First-principles data

* V3MoGe8 (space group Immm): mBEEF (remark: doubtful: it includes the strain energy of another functional's geometry) energy of mixing from MoGe2 and VGe2 in the I4/mmm structure -3.755 meV/atom
* AlLuH5F (space group No. 107): DFT (r2SCAN) (remark: doubtful) hole mass (harmonic mean over directions) 0.686 m_e
* Pt4Rh3Cr2(001) slab (space group No. 12), 15.3 Å film: DFT (PBEsol) (remark: not the ground state) net moment 0.30 μB per atom
* Sc3CoIn (space group P63/mmc), Rh substituting for Co, 1 in 6: hybrid DFT (HSE06) density of states within about 0.4 eV of the Fermi level 0.577 states/eV per atom